Computed values

BLYP run on ordered Cd0.2Zn0.8O in R3m finished: hole conductivity effective mass (directional harmonic mean) = 0.371 m0
DFT (LDA) run on Cd3SeTe2 in Imm2 finished: hole conductivity effective mass (directional harmonic mean) = 0.128 m0
DFT (LDA) run on SnPbCs2I6 in Pmc2_1, +1.5% biaxial strain in the (001) plane (remark: doubtful) finished: hole conductivity effective mass (directional harmonic mean) = 1.194 m0
DFT-PBE run on cubic AlLaO3, +0.8% biaxial strain in the (001) plane (remark: doubtful) finished: hole conductivity effective mass (directional harmonic mean) = 0.919 m0
DFT-PBEsol run on AlInO3 in R32, +2.25% uniaxial strain along [0001] (remark: doubtful) finished: hole conductivity effective mass (directional harmonic mean) = 1.679 m0
DFT-PBEsol run on ordered GeS0.2Te0.8 in Cm (remark: doubtful) finished: hole conductivity effective mass (directional harmonic mean) = 0.070 m0
DFT-PBEsol run on Al2LuLaO6 in I-42m, +3.6% uniaxial strain along [001] finished: hole conductivity effective mass (directional harmonic mean) = 0.916 m0
r2SCAN+D3(BJ) run on AsI3 in R-3, +0.8% uniaxial strain along [1-100] (remark: doubtful) finished: hole conductivity effective mass (directional harmonic mean) = 1.411 m0
vdW-DF-cx+U run on Zn2Cd4S5Te in P3m1 finished: hole conductivity effective mass (directional harmonic mean) = 0.272 m0
GFN1-xTB (tight binding) run on ordered W0.25Mo0.75S2 in P-6m2 (remark: doubtful: it relaxed to a cell whose proportions differ from the given one's by over 8%) finished: hole conductivity effective mass (directional harmonic mean) = 0.862 m0, Voigt–Reuss–Hill shear modulus = 27.12 GPa, Young's modulus (Voigt–Reuss–Hill average) = 70.04 GPa, stiffness matrix element C11 = 163.1 GPa, stiffness matrix element C12 = 41.59 GPa
LAK run on Al3In2As4Sb in R3m finished: hole conductivity effective mass (directional harmonic mean) = 0.242 m0
DFT (r2SCAN) run on NaBiF4 in R-3m (remark: doubtful) finished: hole conductivity effective mass (directional harmonic mean) = 3.666 m0
vdW-DF-cx run on WO3 in Cmcm, +2.4% biaxial strain in the (010) plane (remark: doubtful) finished: hole conductivity effective mass (directional harmonic mean) = 1.642 m0
DFT (r2SCAN) run on 2H-WSSe in P6_3mc finished: hole conductivity effective mass (directional harmonic mean) = 0.673 m0
rev-vdW-DF2 run on Sn3HfO8 in Pmmm, +0.75% shear strain between [100] and [001] finished: hole conductivity effective mass (directional harmonic mean) = 1.662 m0
SCAN run on Ba2TiSnO6 in P4/mmm finished: hole conductivity effective mass (directional harmonic mean) = 1.163 m0